When the O_C–Si_C center in 4H-SiC in P63mc, hexagonal (4H polytype, charge +1, spin 1/2, on the hexagonal site of C and the quasi-cubic site of C, about Cs symmetry, nucleus: Si with 4 C at 1.86 to 1.90 Å, 3.1 Å from the atom with the most spin, mean of 2 alike) is calculated with HSE06 hybrid DFT (remark: this charge is never the stable one; the isotropic part lacks core polarization), the smallest-magnitude principal value of the ²⁹Si hyperfine tensor is -14.5 MHz, the ²⁹Si principal hyperfine coupling constant (intermediate in magnitude) is -15.2 MHz and the largest-magnitude principal value of the ²⁹Si hyperfine tensor is -17.6 MHz. We ran HSE06 hybrid DFT on the Bi_Si–Te_Si center in diamond cubic Si in Fd-3m, cubic (charge 0, spin 1/2, about C3v symmetry, nucleus: Si with 4 Si at 2.35 to 2.36 Å, 3.87 Å from the atom with the most spin, mean of 3 alike) (remark: probably depends on the cell's size; the isotropic part lacks core polarization) and found that its smallest-magnitude principal value of the ²⁹Si hyperfine tensor is -6.93 MHz, its ²⁹Si principal hyperfine coupling constant (intermediate in magnitude) is -7.05 MHz and its largest-magnitude principal value of the ²⁹Si hyperfine tensor is -9.46 MHz.